Computed values

gaseous [Zr(NH2)4]2
functional: PBE0-D3(BJ)
shortest Zr-N distance (centre to ligand): 2.054 Å
longest Zr-N distance (centre to ligand): 2.498 Å
intrinsic atomic orbital charge on the central Zr: 1.55 e
Bader charge on the central Zr: 2.54 e
distance between the two central atoms: 3.244 Å

gaseous Zr(NEt2)2⁺, doublet, rearranged, cation of: bis(diethylamido)zirconium
functional: ωB97X-D3(BJ)
shortest Zr-N distance: 1.973 Å

gaseous Zr(NHMe)(NMe2)3
functional: PBE0-D3(BJ)
shortest Zr-N distance (centre to ligand): 2.044 Å
longest Zr-N distance (centre to ligand): 2.058 Å
intrinsic atomic orbital charge on the central Zr: 1.40 e
Bader charge on the central Zr: 2.40 e

gaseous Zr(NMe2)4(py), py: pyridine
functional: PBE0-D3(BJ)
shortest Zr-N distance (centre to ligand): 2.056 Å
longest Zr-N distance (centre to ligand): 2.539 Å
intrinsic atomic orbital charge on the central Zr: 1.38 e
Bader charge on the central Zr: 2.43 e

gaseous Zr(NMe2)4(OH2)
functional: PBE0-D3(BJ)
shortest Zr-N distance (centre to ligand): 2.058 Å
longest Zr-N distance (centre to ligand): 2.101 Å
Zr-O distance (centre to ligand): 2.587 Å
intrinsic atomic orbital charge on the central Zr: 1.42 e
Bader charge on the central Zr: 2.43 e